diamond cubic Si [Fd-3m], S on Si's site next to Sb on Si's site, charge +1, C3v symmetry
functional: DFT-r2SCAN
⟨d(S–Si)⟩ (defect S, 3 neighbors, 64-site cell, 1 k-point): 2.289 Å
net μ_spin: 0 Bohr magnetons

4H-silicon carbide, arsenic-sulfur pair (As_Si–S_C), 4H polytype, charge state +1, C_3v symmetry
functional: PBEsol at r2SCAN's lattice
average S–Si bond length over 3 bonds to the defect S: 2.149 Å